| Crystal | Symmetry | Case | Method | Remark | Result |
|---|---|---|---|---|---|
| TiAl | P4/mmm | free-standing wire, 0.76 nm across and running along [110],, indices of the four-atom cell, 8 atoms per repeat, as Al4Ti4, 300 K, current along the wire | RPBE on rescaled r2SCAN geometries | not checked against measurements | G_ball (ΔE_F = -0.2 eV) 3.64 G₀; G_ball (ΔE_F = -0.1 eV) 4.77 G₀; G_ball (ΔE_F = +0.1 eV) 4.05 G₀; G_ball (ΔE_F = +0.2 eV) 3.08 G₀ |
| amorphous InGaZnO4 with a low mass density of 4.75 g cm⁻³ | - | O atom (bonded to 1 In and 2 Ga; 2.28 Å from the defect) at an O vacancy holding one H (charge +1; as H on metal; the missing O was bonded to 2 In and 1 Ga; nearest metals Ga at 1.8 Å, In at 2.3 Å, In at 2.4 Å, Ga at 3.3 Å and Zn at 3.4 Å) | LAK on r2SCAN geometries | such values missed their lab check; a learned potential made the glass | C_Q (e²qQ/h) of ¹⁷O 6.04 MHz |
| MgCl2(10-14) | - | ligand transfer Cl* + HCOOH → HCOO* + HCl, which hands HCOO to a top Mg atom (originally bonded to 5 Cl), 1.56 nm² cell | r2SCAN+rVV10 | this method missed its lab check on barriers; a lower path may exist | ΔE‡ relative to the adsorbed state 0.74 eV; transition state energy with respect to the separated reactants -0.35 eV; reverse barrier from the adsorbed products 0.03 eV; highest overall barrier between any state and a later state, with the desorption step counted 1.09 eV |
| (Al, Ta) co-doped monoclinic HfO2 (P21/c) with 6.25% Al and 6.25% Ta on the cation sites | - | epitaxial constraint: polar phase (001), biaxial strain +2%, orientation of lowest energy for this phase, 1 SQS, Hf28Al2Ta2O64 | DFT-PBEsol | not checked against measurements | short lattice constant of the pseudocubic cell 5.077 Å; middle pseudocubic lattice parameter 5.080 Å; longest edge of the pseudocubic cell 5.334 Å |
| gaseous SiCl | - | name: chlorosilylidyne radical | ωB97M-V//ωB97X-D3(BJ) | - | AIE 7.12 eV; adiabatic electron affinity E_ea 1.11 eV |
| gaseous Ir(CO)(PF3) | - | name: carbonyl(trifluorophosphine)iridium | ωB97M-V without VV10//ωB97X-D3(BJ) | - | net dipole moment 0.30 D |
| WC | P-6m2 | lithium interstitial | DFT (r2SCAN) | - | QTAIM atomic charge q(Li) 0.74 e; Li site moment, m(Li) 0.0 Bohr magnetons; relaxation volume 5.7 Å3; closest Li-C contact 1.76 Å; closest Li-W contact 2.26 Å |
| the gas-phase ligand exchange WCl6 + AlH(CH3)2 → WHCl5 + Al(CH3)2Cl | - | - | ωB97X-D3(BJ) | - | R_W–Cl (reacting bond in reactant 1) 2.27 Å; Mayer bond order of the reacting W-Cl bond in the first reactant 1.17; Hirshfeld partial charge on the W atom of the first reactant 0.57 e; length of the aluminum–hydrogen bond that reacts in the second reactant 1.59 Å; second-reactant Mayer bond order for the Al–H bond that undergoes reaction 0.94; Hirshfeld charge of the aluminum atom in the second reactant 0.55 e |
| H2O on anatase TiO2(101) after fluorination to 5.2 terminal and 5.2 bridging F per nm² | - | 0.86 intact molecules per nm² | RPA+rSE@PBEsol//r2SCAN+rVV10 | not checked against measurements | E_ads (negative for stable adsorption) -0.42 eV |
| interstitial O in a stack of orthorhombic Hf0.5Zr0.5O2 between TiN(111) electrodes | - | 1.2 Å from the electrode's outer plane at interface 2, 6.3×10¹³ per cm² | DFT-PBEsol | one site in one model | number of electrons transferred from the defect to the electrode (Bader) -0.79; net atomic charge of O from Bader analysis -1.33 e |
| NH2/NH-terminated β-Si3N4(0001) with 6.0 NH2 nm⁻² and 6.0 NH nm⁻² | - | surface N atom (bonded to H and Si, and to Hf of the adsorbate; accepting an H bond from N; 0.1 Å above the adsorbate-free surface's top heavy atom) beside the adsorbed product of the step N-Hf(NMe2)3* + NH3 → N-Hf(NH2)(NMe2)2* + HNMe2 (earlier: Hf(NMe2)4 binds at N-H and loses NMe2 as HNMe2), surface coverage 0.67 nm⁻² | r2SCAN+rVV10 | the product may have lower forms | interatomic distance between bonded N and H atoms 1.01 Å; interatomic distance between bonded N and Si atoms 1.70 Å; N–Hf bond length to the adsorbate 2.12 Å; H···acceptor distance of the hydrogen bond accepted from N 2.26 Å |
| electron-impact ion-pair formation from gas-phase RhBr(CO)3 giving Rh(CO)3⁺ and Br⁻ | - | - | PBE0-D3(BJ)//ωB97X-D3(BJ) | not checked against measurements | thermochemical threshold E_th(0 K) 7.44 eV |
| SiH3CH3 adsorbed on Si-terminated ZrSi2(021) (axes c < a < b) | - | - | optB88-vdW//rev-vdW-DF2 | the same calculation in rev-vdW-DF2 missed its lab check on binding energies | harmonic ΔG_ads at 200 °C, 10 Pa 0.62 eV; harmonic ΔG_ads at 300 °C, 10 Pa 0.84 eV; harmonic ΔG_ads at 400 °C, 10 Pa 1.06 eV |
| ZnO(0001) (wurtzite, hydroxylated, 5.6 bridging OH/nm²) | - | surface Zn atom (bonded to 3 O, and to O of the adsorbate; 1.3 Å below the adsorbate-free surface's top heavy atom) beside intact adsorbed MeOH, surface coverage 0.92 nm⁻² | r2SCAN ΔSCF on r2SCAN+rVV10 geometries | the slab has an unscreened polarization field; the slab's own field lowers the top's lines by roughly 0.2 eV against the substrate's; a bond of the surface opens | Zn 2p3/2 binding energy shift relative to the substrate peak 0.58 eV; initial-state part of BE(Zn 2p3/2) − BE(substrate Zn 2p3/2) 0.38 eV |
| α-Al2O3 | R-3c | aluminum-site gallium, N↑ − N↓ equivalent to 0 μB at q = 0 and 1 μB at q = -1 | HISS | one charge is never the lowest (negative U); from an extrapolated curve; such values missed their lab check | Franck–Condon shift d_FC in charge state -1, from the geometry of charge state 0 2.07 eV; S_HR in charge state -1, from the geometry of charge state 0 38 |
| gas-phase dissociative ionization e⁻ + BHEt2 → BEt2 + H⁺ + 2 e⁻ | - | - | B2GP-PLYP-D3(BJ)//ωB97X-D3(BJ) | not checked against measurements | thermochemical threshold E_th(0 K) 17.91 eV |